Simulation summary

We ran HSE06 ΔSCF on r2SCAN geometries on Sn$_\text{In}$ in indium gallium zinc oxide (No. 10) (Ga and Zn ordered in rows, charge +1, on the In site with 6 O at 2.17 to 2.23 Å, atom: Sn with 6 O at 2.08 to 2.13 Å, part of the defect) (remark: such values missed their lab check, which had only other elements) and found that its core-level Sn 3d binding-energy shift (relative to Sn on Ga's site at charge +1) is -0.30 eV.
When the reaction BuCHCH2 → C6H11* + H* (by C-H scission; BuCHCH2 = 1-hexene) on pristine Ru(0001) (1.01 nm² supercell, gas pressure 10 Pa) is calculated with transition-state theory on r2SCAN+rVV10 (remark: this method missed its lab check on sticking probabilities), the Arrhenius activation energy of the reaction from the adsorbed state (250 °C) is 0.15 eV, the log10 of the prefactor of the reaction from the adsorbed state in s⁻¹ (250 °C) is 13.3, the log10 of the rate constant of the reaction from the adsorbed state in s⁻¹ (250 °C) is 11.8, the log10 of the reverse rate constant in s⁻¹ (250 °C) is 6.8 and the log10 of the reaction probability per collision (250 °C) is 0.0.
We ran HSE06 ΔSCF on r2SCAN+rVV10 geometries on an N atom (in C8H25N4Sn; bonded to H, 2 C and Sn; donating an H bond to O) of reacted Sn(NMe2)4 (turned into C8H25N4Sn (with H from the slab, on Hf and O)) on hydroxylated m-HfO$_2$($\bar{1}$11) with terminal and bridging OH coverages of 2.3 and 2.3 nm⁻² (at a coverage of 0.76/nm²) (remark: not checked against measurements; other products may be lower) and found that its core-level N 1s binding-energy shift (relative to N bonded to 2 C and Sn in gaseous Sn(NMe2)4) is 1.43 eV.
We ran r2SCAN+rVV10 on the band of the bend of OH bonded to Si (mixed with the motion of the slab's own bonds; Si-O stretch of OH bonded to Si; the higher in wavenumber of 2 such; 3 modes per cell) at the reacting site before the step O-H* + HfBr4 → O-HfBr3* + HBr on α-cristobalite SiO$_2$(101) surface with 4.9 single silanol groups per nm² (in-plane cell area of 1.6 nm²) (remark: such values missed their lab check in r2SCAN+rVV10) and found that its harmonic wavenumber (intensity-weighted mean) is 981 cm-1 and its harmonic wavenumber with D in place of H is 770 cm-1.